Computed values

Crystal, Symmetry, Method, Density [g cm⁻³], Energy relative to the most stable decomposition products [meV per atom], expt.
CsSmCdTe3, Cmcm, r²SCAN, 5.49, -19, "density 5.689 g/cm³ (orthorhombic, X-ray density)"
CsCoO2, I-42d, r²SCAN+U, 5.20, 26, -